Calculated properties

Formula, Space group, Method, me* [m0]
C12H17PS3, No. 4, r2SCAN+rVV10, 4.00
In2HfI4Br2, No. 12, r2SCAN+rVV10, 1.10
Ba2BiFeO6, Fm-3m, r2SCAN+U, 0.25
CsCdHfF7, Cmcm, r2SCAN meta-GGA, 0.59
AlAsS4, No. 16, r2SCAN+rVV10, 2.00
MgSb2O2(PO4)2, P1, r2SCAN meta-GGA, 0.68
Ba2MgGa2As4, No. 12, r2SCAN+rVV10, 0.33
Fr6NiSi2O8, No. 2, r2SCAN+U, 1.20
Ba4Sb6O19, No. 197, r2SCAN meta-GGA, 0.40
Tl4SmDy3S8, No. 166, r2SCAN+rVV10, 1.00
Tl3CeSc2S6, C2/m, r2SCAN+rVV10, 1.40
Y2Mg3UN6, No. 12, r2SCAN meta-GGA, 5.90